1:2 ordered perovskite Ba3MgTa2O9 | GGA-PBE | lattice parameter along the a axis 5.824 angstrom | lattice parameter c 7.155 angstrom [observed: a = 5.774, c = 7.095 Å (hexagonal perovskite, ceramic, 298 K)]